DFT results

Within DFT (r2SCAN), an O atom (bonded to 3 In and 1 Ga; 3.53 Å from the defect) at interstitial H (charge -1; as a hydroxyl; nearest metals Zn at 2.4 Å, In at 2.7 Å, In at 3.1 Å, Ga at 3.1 Å and Ga at 3.2 Å) in amorphous mixed oxide of indium, gallium and zinc in the atomic proportions 4:1:1 (remark: not checked against measurements; a learned potential made the glass; it may ionize in a larger cell; metals trap two of the electrons, and in HSE06 such forms are almost never as stable as charge +1; includes a lasting rearrangement of the glass; without the cell's charged background, about 0.2 eV higher per unit of positive charge; with the core hole its sign may differ) is found to have an initial-state O 1s binding-energy shift (relative to its element's mean in the defect-free film) of -0.33 eV and an initial-state O 1s binding-energy shift (relative to the same atom without the defect) of 0.01 eV. The La–La complex (La_{Zr}–La_{Zr}) in ZrSiO4 in #141 (charge -1, spin 1/2, about Cs symmetry, nucleus: O with 1 Si at 1.60 Å and 2 La at 2.32 to 2.38 Å, 2.9 Å from the atom with the most spin) was studied in hybrid DFT (HSE06), where its net p spin on the atom (in its PAW sphere) equals 0.104 electrons. Within optB88-vdW//rev-vdW-DF2, the reaction Zn(C2H5)2* → Zn(C2H5)* + C2H5* on Ir(111) precovered with 3.1 acac per nm² (1.61 nm² cell, acac: acetylacetonate) (remark: the same calculation in rev-vdW-DF2 missed its lab check on clean surfaces' barriers; the layer has a lower arrangement that the search missed; the layer rearranges into a higher form than its reference, and a lower one may exist; the search may have missed a lower arrangement of the layer; getting through the layer probably has a higher barrier; it binds differently on the clean surface; the clean surface's cell may differ in width) is found to have an energy of the transition state less that on the clean surface, both relative to the gas of 1.80 eV. Within DFT (PBEsol), Ni diffusion along the coincidence-site-lattice interface between Cu(111) and β-Si3N4(0001) (near-coincidence 9:1 cell, rotated through 0°, Si3N4 layer under -0.3% and -0.3% in-plane strain) (remark: the same calculation in r2SCAN missed its lab check; an idealized interface) is found to have a segregation energy from its most stable site in bulk Cu (negative if bound) of -0.30 eV. Within PBEsol on HSE06 geometries, Cd on Ga's site next to Mn on Ga's site in wurtzite GaN in P63mc (charge +1, spin 1, about Cs symmetry, nucleus: Cd with 4 N at 2.15 to 2.28 Å, part of the defect, 3.24 Å from the atom with the most spin) (remark: the isotropic part lacks core polarization) is found to have an isotropic ¹¹¹Cd hyperfine coupling a of -18.4 MHz and an axial ¹¹¹Cd hyperfine coupling b (A∥ = a + 2b) of -2.84 MHz. F on O's site in amorphous Ga-Zn oxide (Ga:Zn = 1:2) (at an O site originally bonded to Ga at 1.89 Å, Ga at 1.95 Å, Zn at 2.09 Å, Zn at 2.15 Å) was studied in HISS (remark: a learned potential made the glass; not checked against measurements; one site in one model; may include the glass's own relaxation), where its transition level below conduction band (+1/-1) equals 0.19 eV. Within DFT (PBEsol), Nb at the coincidence-site-lattice interface Ru(0001)/bcc Ta(110) (solute coverage 1 atom per 0.76 nm², 6:5 coincidence cell, 19.5° rotation, Ta strained 0.2% and -1.8%) (remark: the same calculation in r2SCAN missed its lab check; an idealized interface, with no sites tried inside the Ta; the conductor would break within itself first) is found to have a Rice-Wang change in the work of separation per solute atom (negative if embrittling) (solute on the Ta fracture surface) of 1.99 eV. Within rev-vdW-DF2 on r2SCAN+rVV10 geometries, the reaction La-O + H2S → La-SH + H-O of one molecule with one La-O bond in amorphous La2Si2O7 (at one 2.41 Å bond picked for a low transition state, with the attacked La bonded to 7 O, and the leaving O to 1 Si and 2 La at angles of 97° and 121° to the bond) (remark: barely checked against measurements; a learned potential made the glass; other bonds change too; probably about 0.2 eV too low, to judge by coupled cluster on molecules; the search is unsure in glasses with a metal; the attacked bond doesn't fully break) is found to have a transition-state energy (relative to the free gas and the empty glass) of -0.35 eV. Within RPBE//r2SCAN+rVV10, the reaction O(surface) + 1/2 S2(g) → S(surface) + 1/2 O2(g) on initially bare α-Al2O3(1-102), after replacing 12.3 O per nm² by S (cell area 1.22 nm²) (remark: not checked against measurements; a rebuilt layer, which a real surface needn't reach) is found to have a mean reaction energy (from zero up to this coverage) of 2.17 eV. the N-for-O substitution in amorphous In-Ga oxide with 1 In to every 5 Ga (mean across sites) was studied in DD-PBE0 (remark: a learned potential made the glass; not checked against measurements, and a related check on crystals missed; a single hole may be bound too weakly), where its transition level below conduction band (+1/0) equals 1.84 eV, its transition level below conduction band (0/-1) equals 1.60 eV, its transition level above valence band (+1/0) equals 2.50 eV and its transition level above valence band (0/-1) equals 2.74 eV. Within DFT (r2SCAN), Al on Si's site next to C on N's site in Si2N2O in Cmc21 (charge 0, C1 symmetry, local vibrational mode: the only one, in a phonon gap) (remark: its lab check passed, but had no case like this) is found to have a harmonic wavenumber of 848 cm-1 and a harmonic wavenumber (¹³C in place of ¹²C at the defect's C) of 825 cm-1. The removal of one surface atom as Pd(g) on initially bare Pd(100), after adsorbing 3.3 Cl per nm² (1.21 nm² cell) was studied in rev-vdW-DF2//r2SCAN+rVV10 (remark: not checked against measurements; an upper bound; its electronic state is in doubt; r2SCAN+rVV10's magnetism here may be an artefact), where its removal energy (at the easiest site found, with any ligands taken from the surface) equals 4.53 eV. Within HSE06 (relaxed in HSE06) + transition-state theory with r2SCAN prefactors, chlorine interstitial defect in amorphous In-Ga-Zn oxide of metal composition In:Ga:Zn = 3:2:1 (mean across sites) (remark: a learned potential made the glass; not checked against measurements; a lower hop is often missed; one hop doesn't show how mobile it is) is found to have a log10 of the lowest-barrier hop's rate per second (charge -1, Cl moves to another place, at 100 °C) of -5.1, a log10 of the lowest-barrier hop's rate per second (charge -1, Cl moves to another place, at 250 °C) of 0.0 and a log10 of the lowest-barrier hop's rate per second (charge -1, Cl moves to another place, at 400 °C) of 2.8. a single Nb atom adsorbed on a free-standing 1H-MoS2 monolayer containing one substitutional Re at one Mo site was studied in rev-vdW-DF2 on r2SCAN+rVV10 geometries (remark: the same calculation in r2SCAN+rVV10 missed its lab check; a lower state that displaces an atom of the sheet isn't counted), where its binding energy (at its deepest site, against the free atom, positive if bound) equals 5.18 eV and its energy relative to an adatom on the pristine sheet (at its deepest site) equals -2.21 eV. Within hybrid DFT (HSE06), O on As's site next to Te on As's site in zinc-blende GaAs in F-43m (charge +1, spin 1/2, about C1 symmetry, nucleus: Te with 4 Ga at 2.67 to 2.74 Å, part of the defect, 4.58 Å from the atom with the most spin) (remark: this charge is never the stable one; the isotropic part lacks core polarization; in a test radical the isotropic part was over 25% off the all-electron value) is found to have an isotropic ¹²⁵Te hyperfine coupling a of -3.39 MHz and an axial ¹²⁵Te hyperfine coupling b (A∥ = a + 2b) of -8.60 MHz. An ordered monolayer of the thiol C12H10S (R-SH → RS* + ½ H2, R = biphenyl-4-yl) on Rh(111) (clean surface) (packing density 4.6 molecules/nm², 2 per supercell) was studied in rev-vdW-DF2, where its mean number of bonds to the surface equals 3 per molecule and its mean bond length from the molecule's S to the surface's Rh equals 2.30 Å. Within LDA on r2SCAN+rVV10 geometries, a free-standing ZrO2 slab (parent phase: polar orthorhombic Pca21, orientation: (001), cation layers: 6) (polarization along the c axis, 1×2 cell, 2 added OH⁻ ions on the positive face and 2 added H⁺ ions on the negative face, 1 Nb_Zr with 1 N_O in the 53 Å² cell, dopants in the outer cation layer of the negative polar surface) (remark: not checked against measurements; sensitive to the arrangement of H) is found to have a change on doping in the vacuum-level step (polarization's positive face minus polarization's negative face) of -1.07 eV. an MFM capacitor at V = 0 (film: Pca21 HfO2 (001), both electrodes: TiN (111) with Ti termination) (8 cation planes thick, rock-salt TiN strained to fit the film, abrupt single-domain model, polarization counted from cubic fluorite, with 1/2 O added for each outermost cation at its top interface, at the top electrode) was studied in r2SCAN+rVV10 (remark: this method missed its lab check; includes any change in the interface's bonding), where its change in the electron barrier on polarization switching (pointing away from the electrode minus toward it) equals 0.11 eV and its effective screening length equals 0.009 Å. Within ωB97M-V/C-PCM//B3LYP-D4, the Si–N bond-breaking reaction between H3PO4 and Si(NH2)3-NH2 (silicon nitride in the cluster approximation) under aqueous conditions (2 additional explicit H₂O, etchant at 1 mol L⁻¹, associative reaction path) (remark: this method missed its lab check; the change with temperature is unreliable; ωB97M-V's Si-N barriers are far below those from measured etch rates) is found to have a log10 of the Eyring rate per bond in s⁻¹ (80 °C, 1 mol/L of etchant) of 6.7 and a log10 of the Eyring rate per bond in s⁻¹ (160 °C, 1 mol/L of etchant) of 8.2. the aqueous oxidation of the Si-Si bond of Si(SiH3)(OH)2-SiH3 (a cluster model of silicon) by HO2⁻ (1 further explicit water, etchant at 1 mol/L, an alternative to the lowest path found, multistep oxidation) was studied in ωB97M-V/SMD//B3LYP-D4 (remark: this method missed its lab check; with so few waters the barrier may be far off), where its Gibbs energy barrier at 25 °C (largest rise from the reactants or any minimum reached first) equals 30.7 kJ/mol. Vacancy-assisted Re migration in V2N in #162 (occupying the V lattice site, associated with a missing V atom) was studied in PBEsol on r2SCAN geometries (remark: not checked against measurements; activation energies built on it missed their lab check), where its migration barrier (within the (001) plane) equals 3.47 eV, its upper bound on the migration barrier (in all three dimensions) equals 3.47 eV and its top of the highest hop in which the guest moves (above the lowest guest-vacancy pair) equals 3.53 eV. Within DFT (r2SCAN), an O atom (bonded to 3 Ga and 1 Zn; 3.72 Å from the defect) at an O vacancy holding two H (charge +2; as one H on metal and a hydroxyl; the missing O was bonded to 2 Ga and 1 Zn; nearest metals Ga at 1.7 Å, Ga at 1.9 Å, Zn at 2.3 Å, Zn at 2.7 Å and Ga at 3.4 Å) in amorphous ternary oxide containing gallium and zinc in a mole ratio of 1 to 1 (remark: such values missed their lab check; a learned potential made the glass) is found to have a quadrupole coupling C_Q of ¹⁷O of 3.95 MHz and a field-gradient asymmetry η of 0.41. the reaction Co(tmeda)Cl2(g) + CH3CH2OH(g) → Co(s) + tmeda(g) + CH3CHO(g) + 2 HCl(g) (tmeda: tetramethylethylenediamine) was studied in RPBE//rev-vdW-DF2 (remark: this method missed its lab check, putting depositions too far uphill), where its electronic reaction energy equals 1.27 eV, its reaction free energy with each gas at 1 bar (200 °C) equals -0.42 eV, its reaction free energy with each gas at 1 bar (300 °C) equals -0.70 eV and its reaction free energy with each gas at 1 bar (400 °C) equals -0.98 eV. A metal with a share of the trapped electrons at an O vacancy holding one H (charge -1; with two electrons trapped on metals) in amorphous Ga2O3 was studied in LAK on r2SCAN geometries (remark: such values missed their lab check; a learned potential made the glass; some sites aren't minima in HSE06; some sites include a lasting rearrangement of the glass), where its size of the quadrupole coupling C_Q of ⁷¹Ga (mean over the 4 sites where it's bonded to 3 O and 1 H) equals 29.4 MHz and its size of the quadrupole coupling C_Q of ⁷¹Ga (mean over the 8 sites where it's bonded to 4 O) equals 24.5 MHz.